Simulation summary

* Zn₄Ge₂O₇(O₃) [Imm2]: Boltzmann equation in r²SCAN fractional contribution of intermode tunnelling to κph at room temperature from the phonon Boltzmann equation in r2SCAN 5.28 %, κL,max/κL,min (r2SCAN, 300 K) 1.32, r2SCAN phonon thermal conductivity κph in the direction of poorest heat conduction at room temperature 4.52 W/m·K, r2SCAN average phonon linewidth-to-frequency ratio at room temperature 2.5 %, Tr(κL)/3 at room temperature from DFT (r2SCAN) and the Boltzmann transport equation 5.08 W/m·K
* Cu₂AlBSe₄ [I4̄]: r2SCAN aa component of the lattice thermal conductivity tensor at room temperature (BTE with r2SCAN force constants) 4.85 W/m·K, phonon thermal conductivity along b at room temperature from r²SCAN Boltzmann transport calculations 4.85 W/m·K, c-axis κ_lat at room temperature from first-principles Boltzmann transport (r²SCAN) 5.37 W/m·K, phonon MFP at 50% of cumulative κL at room temperature from the Boltzmann transport equation with r2SCAN 113.4 nm, direction-averaged phonon thermal conductivity of the isotopically pure crystal at room temperature from the Boltzmann transport equation with r2SCAN 5.11 W/m·K, r2SCAN BTE 4ph share of heat-carrying phonon scattering at room temperature 9.0 %
* MgCr2Se4 [Fd-3m], (311) surface: r2SCAN E_surf 0.79 J/m2
* Sr₂GaGeN [P2₁/m]: HSE06 calculated smallest direct gap 1.17 eV
* MgZrN2 [I41/amd]: Boltzmann equation in r²SCAN fractional contribution of intermode tunnelling to κph at room temperature from the phonon Boltzmann equation in r2SCAN 3.62 %, κph anisotropy ratio (max/min, 300 K, r2SCAN-BTE) 1.25, lattice contribution to the thermal conductivity along the least conducting axis at room temperature, calculated by solving the BTE with the r²SCAN functional 10.49 W/m·K, mean relative phonon linewidth at room temperature (BTE, r2SCAN) 1.79 %, Tr(κL)/3 at room temperature from DFT (r2SCAN) and the Boltzmann transport equation 12.23 W/m·K
* Mn-Co-Ga compound Mn₃Co₄Ga [P4/mmm]: r2SCAN net spin moment 1.51 Bohr magnetons per atom
* Cu₂ZnSiTe₄ [I4̄]: DD-RSH-CAM with spin-orbit coupling calculated smallest vertical gap relative to the band gap Eg, both from DD-RSH-CAM 0.24 eV
* CuIn2Se4 [I-4]: r²SCAN+rVV10, with independent particles extinction coefficient k of the film at 365 nm 0.92, film refractive index at 365 nm 2.72
* grattarolaite (Fe₃O₃(PO₄)) [R3m]: PBEsol+DMFT at 600 K with no U on the anions threshold energy hν for an absorption coefficient of 5 per μm (insulator, DMFT) 4.0 eV, absorption coefficient at a wavelength of 633 nm from dynamical mean-field theory 0.0 per μm, DMFT-calculated reflectivity R at λ = 633 nm 8 %, paramagnetic-phase gap from DMFT optics 3.4 eV, α_sol (200 nm insulator film, DMFT) 1 %
* Mn-Be compound MnBe₂ [P6₃/mmc], (101̄1) surface plane: r2SCAN E_surf 2.75 J/m2
* ZnInAsTe [R3m]: r²SCANh calculated smallest direct gap 1.08 eV, calculated band-gap energy (incl. SOC) 0.88 eV, crystallographic density Dx 5.59 g/cm³, decomposition energy ΔEd (compound minus competing phases) 12 meV atom⁻¹
* BaSCl [Immm]: r²SCAN+rVV10 volume per atom 31.9 Å^3/atom